Computed values

Crystal  Space group  Case  Theory  Remark  Density of states within about 0.4 eV of the Fermi level [states/eV per atom]
NbMo11Al4  I-42m  neutral Nb-on-Al antisite, 32-atom cell  HSE12s  -  0.377
LaRhSn5  P4/mmm  -  HSE06  -  0.401
rhombohedral Co₅Te₆  R3̄  -  PBEsol+SOC  -  0.786
tetragonal BaCaMgAu₂  I4̄m2  neutral gold monovacancy, 25 atoms per supercell  OFR2  -  0.648
hexagonal BaCuSn  P6₃/mmc  neutral tin interstitial, 24 atoms per supercell  PBEsol  doubtful: a label or description may not fit the structure that was computed  0.596
tetragonal Ca₂Pd₉Bi  P4/mmm  neutral palladium monovacancy (site 3 of 4), 24 atoms per supercell  HSE06  -  0.295
L12 Au₃Cu  -  -  r2SCAN+rVV10  -  0.256
tetragonal BaPdSi₃  I4mm  silicon-site antimony (5-fold site), on 1 of 15 sublattice sites  r²SCAN  -  0.320
tetragonal Pd₅Au₂Cu  I4/mmm  -  r2SCAN+SOC  -  0.967
monoclinic HfTi₂Ni₂Si₃  Pm  neutral nickel monovacancy (3-fold site), 32 atoms per supercell  HSE06  -  0.546
cubic Laves phase TiCo₂  -  cobalt-site magnesium, on 1 of 16 sublattice sites  vdW-DF3-opt1  -  1.377
trigonal Ta₃NbC₂N₂  P3m1  neutral carbon-on-nitrogen antisite defect (next to 4 Ta), 32 atoms per supercell  r2SCAN+rVV10  -  0.533